Calculated properties

## SiCl3OH_ads → SiCl2OH_ads + Cl_ads on silicon-terminated Mo5Si3(110)
optB88-vdW//rev-vdW-DF2 results
remark: not checked against measurements
reaction energy for separately adsorbed reactants and products: -1.60 eV

## reaction HI* → H* + I* on Si-terminated MnP-type RhSi(011) (axes b < a < c) precovered with 8.8 I per nm², surface cell area 1.58 nm²
RPBE//rev-vdW-DF2 results
remark: not checked against measurements; the layer rearranges into a higher form than its reference, and a lower one may exist
reaction energy for separately adsorbed reactants and products: 0.86 eV

## vitreous As2Se3, reaction Se-Se + HCl → Se-Cl + H-Se of one molecule with one Se-Se bond, at one 2.35 Å bond picked for a low transition state and for a low product, with the attacked Se bonded to 1 Se and 1 As, and the leaving Se to 1 Se and 1 As at an angle of 92° to the bond
r2SCAN on r2SCAN+rVV10 geometries results
remark: the same calculation in r2SCAN+rVV10 missed its lab check on reaction energies; a learned potential made the glass
ΔEr with respect to the isolated gas molecule and the empty glass host (exothermic if < 0): 0.53 eV

## the reaction CH2C* + O* → CHC* + OH* on Ir(100)
rev-vdW-DF2 results
remark: not checked against measurements
reaction energy for separately adsorbed reactants and products: -0.36 eV

## Si3H8* dissociation to SiH3SiH2SiH2* and H* on the Co/Si-terminated CoSi(100) surface at a preadsorbed CH2CHCH2 coverage of 3.4 nm⁻², surface cell area 1.17 nm²
RPBE//rev-vdW-DF2 results
remark: not checked against measurements; the layer rearranges into a higher form than its reference, and a lower one may exist; it may split as it lands
reaction energy for separately adsorbed reactants and products: 0.11 eV

## amorphous SiOCN with 11% H (modelled as Si40O40N18C10H14), reaction Si-C + CH3OH → Si-OCH3 + H-C of one molecule with one Si-C bond, at one 1.88 Å bond picked as typical, with the attacked Si bonded to 2 O, 1 N and 1 C, and the leaving C to 2 H and 2 Si at angles of 106°, 106° and 129° to the bond
r2SCAN+rVV10 results
remark: this method missed its lab check on reaction energies; the glass is a bond-switching model
ΔEr with respect to the isolated gas molecule and the empty glass host (exothermic if < 0): 0.27 eV

## the reaction Al(CH3CH(CH2)CH3)2(EtCp)* → Al(CH3CH(CH2)CH3)2* + (EtCp)* on Al-terminated NiAl(100)
r2SCAN+rVV10//rev-vdW-DF2 results
remark: this method puts whole depositions too far uphill; a bond is so stretched that an adsorbate may be little more than its pieces; an adsorbate's ring lies on the surface, and has nearly left its metal
reaction energy for separately adsorbed reactants and products: -1.01 eV

## clean GaN(0001) with N adatoms, strained by −1.5% in its plane, reaction 2 N (adatoms) → N2(g) (desorption of a group V dimer) at two adatoms in neighbouring hollows (bare N and bare N), not counting the cost of moving one adatom there from the 2×2 pattern, 1.02 nm² cell
HSE06-D3(BJ)//r2SCAN+rVV10 results
remark: not checked against measurements
E_rxn to fully separated products: 0.19 eV